Simulation summary

pristine am-HfO₂ surface, C atom (in CH3O; bonded to 3 H and O) of reacted MeOH (split into CH3O (on Hf) and H (on O)), surface coverage 0.84 nm⁻² by PBEsol ΔSCF on r2SCAN+rVV10 geometries (remark: its lab check passed, but had no case like this; one small patch, and a learned potential made the glass; other products may be lower) → C 1s binding energy (referenced to the vacuum level of the adsorbate-free surface, calibrated to one measured line) 291.04 eV
Mo [Im3̄m, no. 229], cleavage along a (100) plane doped with Re at Mo sites, Re coverage 2.52 atoms nm⁻² or 1 per 4 primitive 1×1 cells, no net cell charge, cleavage through a 1.58 Å interlayer gap by PBEsol on rescaled r2SCAN geometries (remark: not checked against measurements; may be of another magnetic state) → relaxed work of separation W_sep (both surfaces combined) 7.11 J/m2
single fluorine atom on a suspended single-layer 1H-WS₂ membrane with one sulfur atom missing from its upper side, landing site when arriving from above by r2SCAN+rVV10 → z − z_mid (height above the sheet's mid-plane) 1.34 Å, Bader charge on F -0.72 e, PAW-sphere magnetic moment of F 0.05 Bohr magnetons, minimum guest-to-sheet fluorine–tungsten distance r_min 2.15 Å, maximum atomic displacement in the sheet 0.19 Å, total m_spin 1 Bohr magnetons
amorphous In-Ga oxide (In:Ga = 1:1), O atom (bonded to 2 In and 1 Ga; 3.08 Å from the defect) at interstitial H (charge +1; as a hydroxyl; nearest metals Ga at 2.4 Å, In at 2.6 Å, In at 2.6 Å, In at 2.7 Å and In at 2.9 Å) by LAK on r2SCAN geometries (remark: such values missed their lab check; a learned potential made the glass) → C_Q (e²qQ/h) of ¹⁷O 5.71 MHz
Al(CH3)2 adsorbed on Al-terminated Al3Ti(110) precovered with 8.6 CH3 per nm², 1.4 nm² cell by r2SCAN+rVV10//rev-vdW-DF2 (remark: the same calculation in rev-vdW-DF2 missed its lab check on clean surfaces; the layer rearranges into a lower form than its reference; an adsorbed state may be short-lived; the layer is metastable) → formation energy (reference species: Al(s), CH₄(g), H₂(g)) 2.96 eV, adsorption energy difference from the bare surface (positive if weaker) 2.46 eV
gaseous Mg(OiPr)2, name: diisopropoxomagnesium by ωB97X-D3(BJ) → center-to-ligand Mg-O separation 1.763 Å, angle O-Mg-O 179 deg
Si₂CN₄ [Aea2, no. 41], iron substitutional on carbon (FeC) by DFT (r2SCAN) (remark: this charge state isn't settled) → Bader charge of the Fe atom in charge state +1 1.48 e, Bader charge of the Fe atom in charge state 0 1.42 e, Bader charge of the Fe atom in charge state -1 1.37 e, Bader charge of the Fe atom in charge state -2 1.15 e
monoclinic ZrO2 [P21/c], Bi on Zr's site, charge 0, spin 1/2, about C1 symmetry, nucleus: Bi with 7 O at 2.13 to 2.43 Å, part of the defect and with the most spin by DD-PBE0 on HSE06 geometries (remark: this charge is never the stable one) → spin density integrated over the atom's Voronoi cell 0.229 electrons
hydroxylated hexagonal La2O3(0001), with 10.0 OH per nm², surface O atom (bonded to 3 La, and to Zr of the adsorbate; 0.9 Å below the adsorbate-free surface's top heavy atom) beside the adsorbed product of the step O-H* + ZrCl4 → O-ZrCl3* + HCl, coverage 0.83 per nm² by r2SCAN ΔSCF on r2SCAN+rVV10 geometries (remark: its lab check passed, but had no case like this; one of several forms of this termination; the surface is metastable, as it has a lower form; the substrate's O line converged slowly; the product may have lower forms; a little less sure, as it converged slowly) → O 1s chemical shift referenced to the substrate's own O 1s line 1.08 eV, final-state contribution to the O 1s core-level shift relative to the substrate peak 0.27 eV
HfZrO₄ [Pc, no. 7], sulfur substitutional on oxygen (SO), on the O sublattice with 2 Hf and 2 Zr neighbours, average bond length 2.19 Å, total magnetization 1 μB for q = +5 and 0 μB for q = +4, in a metastable structure at q = +5 by DD-r2SCAN (remark: it has rearranged away from the named sites; one charge is never the lowest (negative U); an unsure charge correction; a lower structure may be missing; such values missed their lab check) → ΔE_rel at q = +5, initial geometry q = +4 0.93 eV, dimensionless Huang–Rhys coupling constant S for the defect relaxing in charge state +5 from its charge +4 geometry 26, ħω_eff, charge state q = +5, along the +5/+4 configuration coordinate 29 meV, ΔE_rel at q = +4, initial geometry q = +5 1.17 eV, dimensionless Huang–Rhys coupling constant S for the defect relaxing in charge state +4 from its charge +5 geometry 32, ħω_eff, charge state q = +4, along the +5/+4 configuration coordinate 31 meV
IrSi [Pnma], Na on Ir's site by RPBE on r2SCAN geometries (remark: not checked against measurements) → defect formation energy of dissolved Na, chemical potentials fixed by bulk Na and bulk Ir 2.38 eV
Si-Ge bond breaking by HF₂⁻(aq) in SiGe modeled as a SiH₂(GeH₃)-GeH₃ cluster, no extra explicit H2O, [etchant] = 1 M, associative mechanism by PBE0-D3(BJ)/SMD//B3LYP-D4 (remark: this method missed its lab check; the change with temperature is unreliable; with so few waters the barrier may be far off; ωB97M-V's barriers for Ge and SiGe are far above those from measured etch rates) → per-bond log10 TST rate (rate in s⁻¹) for 1 M etchant at T = 80 °C 1.4
α-cristobalite SiO₂ (101) with silanol number αOH = 4.9 nm⁻² (single silanols), C atom (in C9H24N3O3Zr; bonded to 3 H and N; one of 3 alike) of the adsorbed product of the step O-Zr(NEtMe)3* + O3 → O-Zr(NEtMe)2(NMeCHMe-OOOH)* (earlier: Zr(NEtMe)4 binds at O-H and loses NEtMe as HNEtMe), surface coverage 0.61 nm⁻² by r2SCAN on r2SCAN+rVV10 geometries (remark: the product may have lower forms) → ground-state q_Bader(C) 0.39 e, Bader charge on core-ionised C, counting the hole's positive charge -0.75 e, Bader electrons gained by the adsorbate upon core-hole creation (overestimates the charge transfer) 0.09, peak-to-peak variation of the initial-state carbon 1s shift among like atoms 0.34 eV
melt-quenched amorphous InGaZnO₄ (quench rate 270 K/ps), O atom (bonded to 2 In, 1 Ga and 1 Zn; to 2 In and 1 Ga without the defect; 2.79 Å from the defect) at an O vacancy with one H 3.0 Å away (charge -1; as H on metal; the missing O was bonded to 1 In, 1 Ga and 1 Zn; the metals nearest to the vacant site are Zn at 1.6 Å, In at 2.0 Å, Ga at 2.5 Å, Zn at 3.1 Å and Zn at 3.5 Å) by LAK on r2SCAN geometries (remark: such values missed their lab check; a learned potential made the glass; it may ionize in a larger cell; metals trap two of the electrons, and in HSE06 such forms are almost never as stable as charge +1; includes a lasting rearrangement of the glass) → C_Q (e²qQ/h) of ¹⁷O 3.71 MHz
interstitial O near the interface of amorphous HfO2 on amorphous InGa3Zn2O8, 0.0 Å into the amorphous HfO2 from interface 2, bonded to 2 O at charge +2, bonded to 2 Hf + 1 In + 1 Zn at charge -2 by DFT (r2SCAN) (remark: one site in one model; the glass itself may hold the carrier; includes a wider rearrangement of the stack; the defect moves or rebonds away from this site; not converged with the cell's size; the same calculation in HSE06 missed its lab check) → (0/-2) charge transition level above the a-InGa₃Zn₂O₈ VBM 0.79 eV
cubic Y₂O₃ [Ia3̄, no. 206], aluminum-nitrogen pair (AlY–NO), charge 0, C1 symmetry, local vibrational mode: the 2nd highest of 2, mainly a stretch of O-Al by DFT (r2SCAN) (remark: may lie within the host's longitudinal optical band) → normalized kinetic energy distribution (KED) weight in the mode for a neighboring O atom 1.84 Å away from the defect's Al 0.27, normalized kinetic energy distribution (KED) weight in the mode for a neighboring O atom 3.04 Å away from the defect's N 0.17, KE(defect Al)/KE(mode) 0.10, normalized kinetic energy distribution (KED) weight in the mode for a neighboring O atom 1.85 Å away from the defect's Al 0.09
GaAlSb2 [P-4m2], Be on Ga's site, an ordered alloy by hybrid DFT (HSE06) (remark: not checked against measurements) → highest stable charge state 0.00 e, lower limit of the stable charge states -1 e
fluorine substituting for oxygen in amorphous indium gallium oxide with In:Ga = 3:1, on O site, pre-defect bond distances to Ga/In/In = 1.82/2.23/2.24 Å by DD-PBE0 (remark: a learned potential made the glass; not checked against measurements; one site in one model) → Fermi level, counted upwards from the conduction band minimum, at which the ion takes two electrons and parts into a neutral O vacancy and a distant ion (charge +1) 0.66 eV
single F-for-O substitution in an amorphous oxide with cation composition In:Ga:Zn = 3:1:1, O site whose first shell was In at 2.10, 2.18, 2.23 and 2.40 Å, electron chemical potential at the CBM, atomic chemical potentials set by ½F₂ and ½O₂ by hybrid DFT (HSE06) (remark: a learned potential made the glass; not checked against measurements; one site in one model; includes a lasting rearrangement of the glass) → formation energy in charge state +1 -1.11 eV
amorphous In-Zn-O with In:Zn = 1:2, 13 non-hydroxyl O atoms (those within 4 Å of the defect) at interstitial H (charge +1; as a hydroxyl; nearest metals Zn at 2.4 Å, Zn at 2.5 Å, Zn at 2.5 Å, In at 2.6 Å and Zn at 2.6 Å) by DFT (r2SCAN) (remark: not checked against measurements; a learned potential made the glass; without the cell's charged background, about 0.2 eV higher per unit of positive charge) → initial-state contribution to the mean oxygen 1s binding-energy shift from the same atoms in the absence of the defect 0.12 eV
decomposition of Si₃H₈* to SiH₃SiHSiH₃* + H* over silicon-terminated Mo₃Si(110) with preadsorbed chlorine (8.9 atoms/nm²), A = 1.35 nm² by rev-vdW-DF2 (remark: the saddle has no imaginary mode on a rigid slab; the layer rearranges into a higher form than its reference, and a lower one may exist; the barrier may be too low, as DFT didn't follow the whole path; the saddle is mainly another motion than the bond's breaking) → silicon-hydrogen distance in the activated complex (bond being broken) 2.47 Å, Bader charge on the adsorbate in the transition state (net) -0.30 e, ZPE correction to the forward barrier 0.00 eV
Ni-decorated (0001) Σ7 twist GB in HCP Ru, segregant areal density 0.75 nm^-2 by DFT (r2SCAN) (remark: this method missed its lab check) → E_seg at the most stable site (reference: most stable site in bulk Ru, negative = bound) -0.38 eV
Cu [Fm3̄m, no. 225], cleavage along a (100) plane doped with P at Cu sites, P coverage 3.92 atoms nm⁻² or 1 per 4 primitive 1×1 cells, no net cell charge, cleavage through a 1.79 Å interlayer gap by PBEsol on rescaled r2SCAN geometries (remark: not checked against measurements) → change in unrelaxed cleavage energy per P atom with respect to the pristine crystal -0.70 eV, critical stress σc for rigid cleavage, estimated at the r²SCAN peak-stress opening 22.0 GPa, relative change in cohesive strength vs. the pure crystal (estimated at the r2SCAN peak-stress separation) -11.6 %
perovskite SrZrO₃ with 1 Zr replaced by In and 1 O by F in a supercell of 8 formula units, most stable of the configurations tested, unstressed, P1 space group by HSE06 on r2SCAN+rVV10 geometries (remark: not checked against measurements) → computed VBM–CBM gap 5.12 eV